Crystal & Space group & System & Method & Remark & Result \\
\hline
TaMo2Si2C5 & P3m1 & - & r2SCAN & - & N(E) within ~0.2 eV of EF 0.447 states/eV per atom \\
RuIrO4 & Cmmm & - & OFR2 & - & N(E) within ~0.2 eV of EF 0.451 states/eV per atom \\
RuNiCu5Al & Pmm2 & under 4 GPa pressure & optPBE-vdW & - & N(E) within ~0.2 eV of EF 0.774 states/eV per atom \\
Fe2RuB3 & R32 & - & PBEsol+SOC & - & N(E) within ~0.2 eV of EF 0.399 states/eV per atom \\
Sr4Se3 & R-3m & on the lattice of Ca4Se3 & LDA & - & N(E) within ~0.2 eV of EF 0.260 states/eV per atom \\
Pt5Al3 & Cmmm & - & PBEsol & - & N(E) within ~0.2 eV of EF 0.303 states/eV per atom; polycrystalline shear modulus in the Voigt-Reuss-Hill approximation 83.55 GPa; polycrystalline Young's modulus (Hill) 223.1 GPa; ν_VRH 0.335; longitudinal sound speed in the polycrystalline material 4.709 km s⁻¹; transverse elastic wave velocity in the polycrystal 2.344 km s⁻¹ \\
FeCoGa & P63/mmc & - & LDA (VWN) & - & N(E) within ~0.2 eV of EF 0.805 states/eV per atom; spin polarization near the Fermi level -40.48 %; max. atomic spin moment ms 2.322 μB \\
6R-tantalum disulfide & - & -0.8% uniaxial strain parallel to [1-100] & r²SCAN+D3(BJ) & - & N(E) within ~0.2 eV of EF 0.556 states/eV per atom; strain-induced change in total energy 0.743 meV/atom; stress along the uniaxial loading direction (positive for tension) -1.513 GPa \\
AuSb2 (gold diantimonide) & Fm-3m & at the lattice parameters of AuAl2 & LDA & - & N(E) within ~0.2 eV of EF 0.455 states/eV per atom; Fermi-surface average of vF 9.610 10⁵ m/s \\
Ti4GaSiC2 & P-6m2 & - & r²SCAN+SOC & - & N(E) within ~0.2 eV of EF 0.344 states/eV per atom \\
TiRhCoGa & F-43m & - & HSE06 & not the ground state & N(E) within ~0.2 eV of EF 0.244 states/eV per atom; spin polarization near the Fermi level 99.48 %; polycrystalline shear modulus in the Voigt-Reuss-Hill approximation 90.75 GPa; polycrystalline Young's modulus (Hill) 233.1 GPa; C11 259.5 GPa; C12 140.2 GPa \\
CoCuInSb & P2/m & uniaxial ε_[010] = +1.6%, ε⊥ = 0 & WC & - & N(E) within ~0.2 eV of EF 0.543 states/eV per atom \\
Ta2V3W & R-3m & -2% biaxial strain in the (11-20) plane & r2SCAN & doubtful: the average over energy may be far from the value at the Fermi level itself, and can even change the other way & N(E) within ~0.2 eV of EF 0.459 states/eV per atom \\
cubic Pt3Al & - & - & LDA & - & N(E) within ~0.2 eV of EF 0.673 states/eV per atom; Fermi-surface average of vF 3.837 10⁵ m/s \\
ScTe4 & P4/mcc & - & HSE06 & doubtful & N(E) within ~0.2 eV of EF 0.277 states/eV per atom \\
TiIrCoAl & F-43m & - & PBEsol & - & N(E) within ~0.2 eV of EF 0.390 states/eV per atom; Fermi-surface average of vF 3.336 10⁵ m/s; spin polarization near the Fermi level 69.64 %; polycrystalline shear modulus in the Voigt-Reuss-Hill approximation 96.81 GPa; polycrystalline Young's modulus (Hill) 253.2 GPa; C11 304.1 GPa \\
HfZr4N4 & I4/m & - & LDA & - & N(E) within ~0.2 eV of EF 0.441 states/eV per atom \\
PtPdAgGa & P4mm & - & HSE06 & - & N(E) within ~0.2 eV of EF 0.215 states/eV per atom; Fermi-surface average of vF 10.78 10⁵ m/s; polycrystalline shear modulus in the Voigt-Reuss-Hill approximation 52.56 GPa; polycrystalline Young's modulus (Hill) 141.1 GPa; C11 234.0 GPa; C12 99.40 GPa \\
Hf4AlC2Te & P-6m2 & - & rMS-RPBEl & - & N(E) within ~0.2 eV of EF 0.210 states/eV per atom \\
WMn2Ge & P4/mmm & under biaxial strain of +1.5% in the (001) plane & PBEsol & - & N(E) within ~0.2 eV of EF 0.474 states/eV per atom; Fermi-surface average of vF 3.263 10⁵ m/s; strain-induced change in total energy 7.833 meV/atom; avg. in-plane stress (+ = tension) 6.580 GPa \\
Ti6Si2BC & C2/m & under biaxial strain of +2% in the (001) plane & TM & - & N(E) within ~0.2 eV of EF 0.677 states/eV per atom \\
Pd7Al3 & C2/m & - & optB88-vdW & - & N(E) within ~0.2 eV of EF 0.298 states/eV per atom \\
Ca2Ir3Si & R-3m & - & HSE06 & - & N(E) within ~0.2 eV of EF 0.398 states/eV per atom \\
RuTi4Al5 & P4/mmm & - & LDA & - & N(E) within ~0.2 eV of EF 0.851 states/eV per atom \\
Ti4NbN5 & I4/mmm & - & r2SCAN & - & N(E) within ~0.2 eV of EF 0.410 states/eV per atom \\
Al3NiCu2 & P4mm & - & r²SCAN-L & - & N(E) within ~0.2 eV of EF 0.183 states/eV per atom \\
Mo3C2 & Cmcm & at the lattice parameters of Fe3C2 & rev-vdW-DF2 & - & N(E) within ~0.2 eV of EF 0.328 states/eV per atom \\
ordered Ga0.5Al0.5Ni & Fm-3m & - & rMS-RPBEl & - & N(E) within ~0.2 eV of EF 0.428 states/eV per atom; Fermi-surface average of vF 7.144 10⁵ m/s \\
Hf2CSe MAX phase & - & - & r2SCAN & - & N(E) within ~0.2 eV of EF 0.166 states/eV per atom; polycrystalline shear modulus in the Voigt-Reuss-Hill approximation 122.1 GPa; polycrystalline Young's modulus (Hill) 296.4 GPa; C11 317.4 GPa; C12 88.01 GPa; C13 101.6 GPa \\
TaNbCo2Ag4 & P-4m2 & - & HSE06 & - & N(E) within ~0.2 eV of EF 0.480 states/eV per atom \\
Pd2NiSn & P4/mmm & - & TM & doubtful: the average over energy may be far from the value at the Fermi level itself, and can even change the other way & N(E) within ~0.2 eV of EF 0.478 states/eV per atom \\
CoSn4 & P4/nbm & under biaxial strain of +1% in the (001) plane & AM05 & doubtful & N(E) within ~0.2 eV of EF 0.431 states/eV per atom; strain-induced change in total energy 2.565 meV/atom \\